We ran DFT-r2SCAN on the (010) surface plane of Nb₂Se₃ in P2₁/m (slab thickness = 3.4 Å) and found that its conduction band minimum below the vacuum level is 4.65 eV.

We ran r2SCAN+D3(BJ) on a freestanding sheet of 3R-WS₂ in R3m (2-layer stack) (remark: doubtful) and found that its conduction band minimum below the vacuum level is 3.96 eV.